r²SCAN-D4/SMD//B3LYP-D4 run on reaction of Si(OSiH3)2(SiH3)-H with water, assisted by H3PO4, in aqueous solution that breaks the Si-H bond (a cluster representing silicon's native oxide), with 3 extra explicit water molecules and 1 M etchant, via an associative route (remark: this method missed its lab check; the change with temperature is unreliable) finished: log10 k (Eyring, per bond, k in s⁻¹, 80 °C, 1 M etchant) = -0.8, log10 k (Eyring, per bond, k in s⁻¹, 160 °C, 1 M etchant) = -0.4
HSE06 + one-dimensional multiphonon theory run on rutile titanium dioxide, Ti-site Ga (Ga_Ti), spin-polarized, total moment 2 μB at charge state +1 and 1 μB at charge state 0 (remark: depends on the cell's size; the host also self-traps holes; from an extrapolated curve; such values missed their lab check badly, and real capture can be far faster) finished: σp(T = 300 K) for direct multiphonon capture of a hole at a defect of charge 0 = 7.2e-17 cm², σp(T = 150 K) for direct multiphonon capture of a hole at a defect of charge 0 = 2.4e-18 cm², σp(T = 450 K) for direct multiphonon capture of a hole at a defect of charge 0 = 3.2e-16 cm², Cp (300 K, direct multiphonon capture, defect charge q = 0 before capture) = 5.2e-10 cm³/s, Ea(σp) near 300 K, q = 0 before capture = 0.11 eV
r²SCAN+rVV10 run on bare hexagonal La2O3(0001), band of the torsion of CH3 bonded to N (mixed with the skeletal bend at N bonded to two C and two La; one mode per cell) at the reacting site after the step SiMe3(NMe2) → SiMe3* + NMe2*, 1.2 nm² cell (remark: such values missed their lab check in r2SCAN+rVV10; the product may have lower forms; less sure, as it couples to atoms that were held) finished: harmonic vibrational frequency = 303 cm^-1, harmonic wavenumber after deuteration (H → D) = 263 cm^-1
PBEsol on HSE06 geometries run on monoclinic HfO2 [P21/c], N on O's site next to Zr on Hf's site, charge +2, spin 1/2, on the O site with 3 Hf at a mean 2.08 Å, about C1 symmetry, nucleus: O with 1 N at 1.38 Å, 2 Hf at 2.26 to 2.28 Å and 1 Zr at 2.28 Å, 1.38 Å from the atom with the most spin finished: ¹⁷O Fermi contact term = -6.93 MHz, anisotropic ¹⁷O hyperfine coupling constant b (A∥ = a + 2b) = -23.1 MHz, ¹⁷O nuclear quadrupole coupling e²Qq/h = -10.7 MHz, net unpaired spin inside the atomic Voronoi polyhedron = 0.134 electrons
harmonic transition-state theory on RPBE//rev-vdW-DF2 run on the reaction CHCHCCH* → C2H2* + CHC* on Al-terminated NiAl(100) finished: log10 of the rate constant of the forward reaction in s⁻¹ at 200 °C = -4.8, log10 of the rate constant of the forward reaction in s⁻¹ at 300 °C = -1.6, log10 of the rate constant of the forward reaction in s⁻¹ at 400 °C = 0.6, log10 kb (s⁻¹ per site, unit coverages) at 300 °C = 0.0
LAK on r²SCAN geometries run on amorphous 2:3:1 indium-gallium-zinc oxide, In atom (bonded to 5 O at 2.05 to 2.36 Å), no defects, quench #4 (remark: such values missed their lab check, which had only other elements; a learned potential made the glass) finished: ¹¹⁵In quadrupolar coupling constant C_Q = 247 MHz
GGA-PBEsol run on Ni monomer at a close-packed step on W(110) (remark: the same calculation in r2SCAN+rVV10 missed its lab check on metal adatoms) finished: adsorption energy at the step foot, relative to the free atom (negative = bound) = -5.885 eV
r²SCAN run on dimolybdenum carbide [Pbcn], decohesion between adjacent (100) planes, ζ-Fe2N type, a < c < b, in-plane cut sharing one layer's atoms between the two slabs, C/C terminations (remark: this cut was chosen for its relaxed work, and a flat one may break fewer bonds) finished: cohesive stress at a rigid separation of 0.15 Å = 24.6 GPa, cohesive stress at a rigid separation of 0.3 Å = 39.5 GPa, cohesive stress at a rigid separation of 0.45 Å = 47.1 GPa, cohesive stress at a rigid separation of 0.6 Å = 49.5 GPa, cohesive stress at a rigid separation of 0.8 Å = 47.3 GPa, cohesive stress at a rigid separation of 1.05 Å = 40.2 GPa